crystal	space group	case	method	remark	result
GaAs (F-43m) with Ge on 1.56% of the As sites (3.4×10²⁰ cm⁻³)	-	periodic array of neutral dopants, at the undoped r2SCAN lattice, no spin-orbit coupling	LAK on r2SCAN geometries	not checked against measurements	E_c(L) − E_CBM in the undoped host 0.271 eV; doping shift ΔE_L − ΔE_c of the CB valley at L relative to the band edge -0.007 eV
a-SiO2 with OH coverage of 4.1 nm⁻²	-	O atom (in CH2O; bonded to C, and to Si of the surface) of reacted HCHO (inserted into a surface Si-O bond), adsorbate coverage of 0.69 per nm²	r2SCAN ΔSCF on r2SCAN+rVV10 geometries	its lab check passed, but had no case like this; one small patch, and a learned potential made the glass; the surface is metastable, as it has a lower form; other products may be lower	O 1s XPS peak position on a binding-energy scale zeroed at the adsorbate-free surface's vacuum level and calibrated with one measured line 538.48 eV; O 1s CLS relative to the substrate component 0.27 eV; ΔBE_initial(O 1s) vs. substrate peak 0.23 eV; screening component of the substrate-referenced oxygen 1s binding-energy shift 0.04 eV
Si-terminated fluorite CoSi2(111) under a thin melt-quenched TaN layer	-	overlayer of 44 atoms/nm², averaged over 2 samples, substrate cut with its top layer 0.77 Å above the next (Co) layer, surface cell area 147 Å²	r2SCAN + Boltzmann transport	this method missed its lab check on pure metals; a learned potential made the layer	surface diffuseness 1 − p (0 = fully specular) 0.740; Δρ·d per surface, thick-film limit 13.98 μΩ cm nm
Mo(CH2CHCH2)Cp(CO)2 adsorbed on Mo(110) precovered with 4.6 H per nm²	-	surface cell area 1.75 nm²	RPBE//rev-vdW-DF2	the same calculation in rev-vdW-DF2 missed its lab check on clean surfaces; a bond is so stretched that an adsorbate may be little more than its pieces; an adsorbed state may be short-lived	surface binding energy of the adsorbate, E_b (negative if bound) -2.22 eV
(111)-oriented silicon in which every top surface atom carries one Br atom	-	etch step (*Si)3SiBr + HF(g) → (*Si)3SiF + HBr(g) (HF replacing Br), 1.15 nm² surface cell	RPBE//r2SCAN+rVV10	not checked against measurements	ΔE_ads prior to reaction (< 0 when bound) -0.01 eV; ΔE (separated reactants → separated products) -0.50 eV; energy of the adsorbed products relative to the separated reactants -0.50 eV; desorption energy E_des of the volatile product 0.00 eV
gaseous Nb(NMe2)4⁻	-	singlet, anion of: tetrakis(dimethylamido)niobium	PBE0-D3(BJ)//ωB97X-D3(BJ)	a ground state's spin is unsure; the ion is at best metastable	S–T gap E_triplet − E_singlet (without ZPVE) 0.05 eV
breakdown of CH2CN already adsorbed on Co/Si-terminated CoSi(100) into CH2* and CN*	-	-	harmonic transition-state theory on rev-vdW-DF2	this method missed its lab check on barriers	log10(k_1/s⁻¹), forward step, T = 200 °C 2.8; log10(k_1/s⁻¹), forward step, T = 300 °C 4.5; log10(k_1/s⁻¹), forward step, T = 400 °C 5.7; log₁₀(k_−1/s⁻¹), reverse step, per site with θ = 1 for each reacting adsorbate, T = 300 °C 7.0
dissociation of adsorbed SiBr2I into SiBr2* and I* on Si-terminated t-WSi2(112) (tetragonal)	-	-	r2SCAN+rVV10//rev-vdW-DF2	the same calculation in rev-vdW-DF2 missed its lab check	energy barrier for the surface reaction from the adsorbed initial state 0.11 eV
SiC	P63mc	P on C's site at the stacking fault (4,1) on (0001), 4H polytype, Zhdanov numbers counted towards the Si face, charge +1	r2SCAN (VASP)	not checked against measurements; uncertain by about 0.005 eV from the potential step across the fault	energy change on moving the guest from a bulk cubic site on its lower-energy side of the polar fault to the site nearest the fault plane (negative if bound) 0.098 eV; energy change on moving the guest from a bulk cubic site on its lower-energy side of the polar fault to the lowest-energy site near the fault (negative if bound) 0.005 eV
N in place of one Al atom in the top plane of the Al/Sc-terminated Al3Sc(111) surface	-	N relaxes off the site	RPBE on rescaled rev-vdW-DF2 geometries	the same calculation in rev-vdW-DF2 missed its lab check on pure metals	substitution energy of N for Al (N referenced to gas-phase NH3 minus 3/2 H2, Al to solid Al) 0.83 eV; E_segr from a like site at 4.9 Å depth to this site (negative if exothermic) -0.47 eV
ZnO (P63mc) with Ga on 6.25% of the Zn sites (2.6×10²¹ cm⁻³)	-	periodic array of neutral dopants, at the undoped r2SCAN lattice, no spin-orbit coupling	LAK on r2SCAN geometries	not checked against measurements	cell volume times rms matrix element of the dopant potential between conduction states separated by 0.60 Å⁻¹ and lying 1.05 eV from the band edge 45 eV Å³
amorphous-phase HfO2, θ(F) = 6.7 nm⁻²	-	ligand transfer F* + SiCl2(CH3)2 → Cl* + SiFCl(CH3)2, which hands Cl to a top Hf atom (originally bonded to 5 F and 1 O), 1.19 nm² surface cell	r2SCAN+rVV10	one patch of a glass that a learned potential made; the surface is metastable, as it has a lower form	bond length of the newly formed Cl–Hf bond in the product state 2.35 Å
Ruddlesden-Popper Sr5Ti4O13	-	(001) film at +2% biaxial strain, space group Cmc21, the ideal Ruddlesden-Popper cell's axes a ≤ b	r2SCAN+rVV10	not checked against measurements; the cell is polar, so this may be a frozen ferroelectric's response	ionic polarization P_ion (nominal charges) 17.8 μC cm⁻²
interstitial O near the a-HfO2/a-InGaZn4O7 interface	-	0.5 Å into the amorphous InGaZn4O7 from interface 1, bonded to 1 Ga + 1 Hf + 1 O at charge 0, bonded to 1 Ga + 1 Hf + 2 Zn at charge -2	hybrid DFT (HSE06)	one site in one model; this method missed its lab check	effective Hubbard correlation energy U of the defect at charge -1 -0.49 eV
Cu2O(100) with a bridging OH density of 5.6 nm⁻², as a model of the native oxide on Cu	-	tetrakis(dimethylamido)hafnium adsorbed on a full inhibitor layer of bis(dimethylamino)dimethylsilane (bound by SiMe2(NMe2)2 + H* → SiC4H12N* + C2H7N; 1.4 per nm²), less one molecule per cell,, 1.43 nm² surface unit cell, gas-phase pressure of 10 Pa	transition-state theory on r2SCAN+rVV10	not checked against measurements; with estimated vibrations	log10 of the fractional coverage of physisorbed or chemisorbed intact molecules in equilibrium with the gas at 250 °C, not counting reactions -4.3
clean (111) surface of copper	-	reaction [C5H9O2]* + HfCp(NMe2)3 → NMe2* + [C5H9O2]Hf(C5H5)(NMe2)2* (HfCp(NMe2)3 = (cyclopentadienyl)tris(dimethylamido)hafnium) at a full inhibitor layer of pivalic acid (bound by tBuCOOH → C5H9O2* + ½ H2; 3.4 per nm²), 1.48 nm² supercell	r2SCAN+rVV10	not checked against measurements; a surface atom is drawn up, over an unknown barrier	energy change of reaction from isolated reactants to adsorbed products -0.08 eV
clean (010) face of orthorhombic NiSi (Pnma, shortest axis b)	-	Cl atom (bonded to Si of the surface; one of 2 alike) of reacted WCl6 (split into Cl4W (on Ni and Si) and 2 × Cl (on Si)), adsorbate coverage of 0.89 per nm²	r2SCAN ΔSCF on r2SCAN+rVV10 geometries	not checked against measurements; the thin slab distorts; the surface is metastable, as it has a lower form; other products may be lower	BE(Cl 2p3/2) + Φ(adsorbate-free surface) − BE(Cl 2p3/2, Cl bonded to W in WCl6 gas) -2.46 eV; initial-state term of ΔE_B(Cl 2p3/2) relative to Cl attached to W in WCl6 gas, after adding the work function Φ of the adsorbate-free surface -0.82 eV; electronic relaxation part of the work-function-corrected chlorine 2p3/2 XPS shift vs. Cl attached to W in WCl6 vapour (Φ of the adsorbate-free surface added) -1.64 eV
aqueous-phase conversion of [In(H2O)6]³⁺ to [In(C2H2O2S)(H2O)4]⁺ by uptake of C2H2O2S²⁻ and loss of 2 H2O	-	ligand, in any protonation state: thioglycolate	ωB97M-V/SMD//B3LYP-D4 with no outer waters	this method missed its lab check; the method's mean absolute error on like measurements is 8.1 log units	lg K for complex formation at 25 °C 36.4; standard reaction Gibbs energy at 25 °C -207.6 kJ/mol
gas-phase reaction Ru(C2H5)Cp(CO) + Si(OH)(OSiH3)3 → RuH(OSi(OSiH3)3)(C2H5)Cp(CO)	-	second reactant: a molecular model of a lone silanol; surface modeled: silica	PW6B95-D3(BJ)//ωB97X-D3(BJ)	not checked against measurements; a species has a lower, rearranged form	ΔH of reaction at 298 K 21.1 kJ/mol
*SiHCl2 → *SiHCl + *Cl on Mo3Si(110) (Si-terminated)	-	-	r2SCAN+rVV10//rev-vdW-DF2	not checked against measurements	ΔE_rxn (species adsorbed separately) -0.05 eV
the gas-phase reaction GaF(OH)2 → Ga(OH)2 + F	-	-	ωB97M(2)//PBE0-D3(BJ)	not checked against measurements	bond-breaking enthalpy at 298 K 519.4 kJ/mol
Pd2CaP2	I4/mmm, No. 139	J ⟂ [1-10] within the (111) surface plane, single crystal, Fuchs-Sondheimer-type diffuse surfaces with p = 0	r2SCAN + a Boltzmann size-effect model	not checked against measurements; its bulk resistivity comes from a calculation that missed its lab check	295 K resistivity of a square nanowire, 5 nm × 5 nm cross-section 29.0 uOhm cm; 295 K resistivity of a square nanowire, 10 nm × 10 nm cross-section 20.8 uOhm cm; 295 K resistivity of a square nanowire, 20 nm × 20 nm cross-section 16.8 uOhm cm
dissociation C3H7NO2S ⇌ C3H6NO2S⁻ + H⁺ in water	-	ligand, in any protonation state: L-cysteinate	r2SCAN-D4/SMD//B3LYP-D4 with no outer waters and a literature proton hydration energy	the same calculation in ωB97M-V/SMD missed its lab check; the method's mean absolute error on like measurements is 3.4 log units	ionisation constant pKa at 25 °C 10.8
clean Si(001)-2×1	-	reaction As (second layer) + Si (top layer) → As (top layer) + Si (second layer) (direct exchange between the top two layers; the two bonded atoms swap places directly, with no adatom or vacancy to help), 2.36 nm² cell	transition-state theory on rev-vdW-DF2//r2SCAN+rVV10	not checked against measurements; a bare dimer is flat rather than buckled in some state	log10(k/s⁻¹) at 400 °C 5.3; log10(k/s⁻¹) at 600 °C 7.1; log10(k/s⁻¹) at 800 °C 8.2; log10(k/s⁻¹) at 1000 °C 9.0
fluorine incorporated in place of oxygen in an amorphous oxide of In, Ga and Zn in the atomic ratio 5:1:6	-	host O site with Zn/In/Zn/In neighbours originally at 1.99/2.05/2.12/2.31 Å	DD-PBE0	a learned potential made the glass; not checked against measurements; one site in one model	reaction energy ΔE for V_O (charge 0) + ½F2 → filled site (charge +1) with E_F at the conduction band minimum (negative if favourable) -4.12 eV; reaction energy ΔE for V_O (charge +2) + ½F2 → filled site (charge +1) with E_F at the conduction band minimum (negative if favourable) -5.24 eV
RhAl	Pm-3m	free-standing 0.8 nm diameter [110] nanowire, 16 atoms per repeat, as Al8Rh8, 300 K, current along the wire	RPBE on rescaled r2SCAN geometries	not checked against measurements	ballistic conductance at E − E_F = -0.2 eV 5.34 G₀; ballistic conductance at E − E_F = -0.1 eV 3.45 G₀; ballistic conductance at E − E_F = +0.1 eV 4.98 G₀; ballistic conductance at E − E_F = +0.2 eV 6.74 G₀
aqueous conversion of [Al(C2H3O2)(OH)(H2O)4]⁺ (octahedral, singlet, ligand bound by 1 carboxyl O) to [Al(C2H3O2)(OH)(H2O)3]⁺ (octahedral, singlet, ligand bound by 2 carboxyl O)	-	balanced by liquid water; ligand, in any protonation state: acetate	ωB97M-V/SMD//B3LYP-D4 with no outer waters	not checked against measurements	ΔG°(25 °C) 0.9 kJ/mol
the gas-phase dissociative ionization e⁻ + Sn(vinyl)2 → Sn(vinyl)⁺ + C2H3 + 2 e⁻	-	-	PBE0-D3(BJ)//ωB97X-D3(BJ)	not checked against measurements	thermochemical threshold E_th(0 K) 9.46 eV
perovskite-type CaTiO3 with 1 Ti atom and 2 O atoms removed from a cell of 8 formula units	-	minimum-energy configuration among those sampled, fully optimized, P1 symmetry, a ≤ b ≤ c in pseudocubic notation, monodomain, clamped-cell response at 0 K	r2SCAN+rVV10 with PBEsol's Born charges and ε∞	this method missed its lab check; the cell is polar, so this may be a frozen ferroelectric's response; r2SCAN+rVV10 overestimates undoped CaTiO3's permittivity	min. principal dielectric constant (static) 62.4; second-largest principal static dielectric constant 69.7; maximum static dielectric eigenvalue ε_max 101
TiO2 (anatase, 16 f.u.) with Ti partially replaced by 1 Sc and 1 V	-	lowest in energy of the arrangements tried, relaxed to σ_ij = 0, P1 space group, ideal anatase frame with a ≤ b, one domain, fixed-strain response at 0 K	DFT-PBEsol	the same calculation in r2SCAN+rVV10 missed its lab check; the cell is polar, so this may be a frozen ferroelectric's response	min. principal dielectric constant (static) 29.4; second-largest principal static dielectric constant 57.9; maximum static dielectric eigenvalue ε_max 69.2
gas-phase reaction BMe2(hmds) → BMe2 + hmds	-	hmds: bis(trimethylsilyl)amido	ωB97M-V//PBE0-D3(BJ)	not checked against measurements	bond-breaking enthalpy at 298 K 542.1 kJ/mol; ΔG (298 K, 1 bar) 472 kJ/mol; ΔG (500 K, 1 bar) 425 kJ/mol; ΔG (700 K, 1 bar) 379 kJ/mol
CCHCHCHCCHC* dissociation to CCHCCHCHCC* + H* at the (10-11) surface of ruthenium	-	-	harmonic transition-state theory on r2SCAN+rVV10//rev-vdW-DF2	the same calculation in rev-vdW-DF2 missed its lab check on barriers	log10(k_1/s⁻¹), forward step, T = 200 °C 5.4; log10(k_1/s⁻¹), forward step, T = 300 °C 6.8; log10(k_1/s⁻¹), forward step, T = 400 °C 7.8; log₁₀(k_−1/s⁻¹), reverse step, per site with θ = 1 for each reacting adsorbate, T = 300 °C 6.0